When Cu2HfZr2S8 (C2/m) is calculated with LDA, the volume is 18.9 Å³/atom. When AlAg2MgBa (F222) (I-4m2 atomic arrangement) is calculated with r2SCAN, the lattice constant a is 6.387 Å, the lattice constant b is 6.424 Å, the lattice constant c is 12.19 Å, the density is 5.371 g/cm³ and the mean distance to the nearest neighbour is 2.899 Å. We ran PBEsol on TlLaS2 (R-3m) (same cell size and shape as ErTlS2) and found that its mean distance to the nearest neighbour is 2.854 Å and its mean distance from the La site to its 6 nearest neighbours is 2.790 Å. We ran HSE06 on Ni2La3N3P2 (I4/mmm) and found that its calculated band gap is 0.00 eV. We ran BLYP on GaZnAu6 (Cmmm) (remark: doubtful: it includes the strain energy of another functional's geometry) and found that its formation energy is 0.01 eV/atom. We ran MS-B86bl on K3NaAg2SbBi (Pm) (Pm order with 48% unlike pairs) (remark: doubtful: a label or description may not fit the structure that was computed) and found that its calculated band gap is 1.02 eV. We ran TASK on Al7CoNb2Ti2 (Imm2) and found that its calculated band gap is 0.00 eV. We ran r2SCAN on Sn3Mg4GeN8 (P1) and found that its electron effective mass is 0.20 m_e.